[DFT-r2SCAN] Rh2LaSi2 (No. 139): mean phonon frequency (La) = 114 cm-1, mean phonon frequency (Rh) = 172 cm-1, mean phonon frequency (Si) = 299 cm-1
[DFT-r2SCAN] Cd2SrP2 (No. 164): mean phonon frequency (Sr) = 111 cm-1, mean phonon frequency (Cd) = 95 cm-1, mean phonon frequency (P) = 240 cm-1
[DFT-r2SCAN] CuGeAsS (No. 160): mean phonon frequency = 192 cm-1, Debye temperature of the mean phonon frequency = 368 K, widest phonon gap = 66 cm-1, zero point energy = 35.6 meV/atom, isochoric specific heat at 298 K = 0.377 J/(g K)
[DFT-r2SCAN] TaBa2O4 (No. 139): mean phonon frequency = 261 cm-1, Debye temperature of the mean phonon frequency = 501 K, widest phonon gap = 29 cm-1, zero point energy = 48.6 meV/atom, isochoric specific heat at 298 K = 0.286 J/(g K)